β-ThNi<sub>2</sub>P<sub>2</sub> by DFT-r2SCAN -> mean density of states in a window of roughly ±0.2 eV centred on E<sub>F</sub> 0.418 states/eV per atom
B<sub>2</sub>AlP<sub>2</sub>As (No. 156), (11-20) surface, 5.2 Å thick by DFT-PBE -> electron work function 5.3 eV